Computed values

- a-LaHfON (23.3 at.% La, 16.9 at.% Hf, 41.9 at.% O and 17.9 at.% N): r2SCAN+rVV10 (remark: a learned potential made the glass) electronic dielectric constant 5.10, static dielectric constant (electronic + ionic) 27.4
- amorphous Si84Zr16 oxynitride with 29% N: r2SCAN+rVV10 (remark: a learned potential made the glass) electronic dielectric constant 3.07, static dielectric constant (electronic + ionic) 7.45
- amorphous zinc gallium tungsten oxide (Ga/(Zn+Ga+W) = 0.2, W/(Zn+Ga+W) = 0.2): r2SCAN+rVV10 (remark: a learned potential made the glass) electronic dielectric constant 3.97, static dielectric constant (electronic + ionic) 14.9
- a-SiSrON (36.2 at.% Si, 5.4 at.% Sr, 19.3 at.% O and 39.1 at.% N): r2SCAN+rVV10 (remark: a learned potential made the glass) electronic dielectric constant 3.46, static dielectric constant (electronic + ionic) 8.49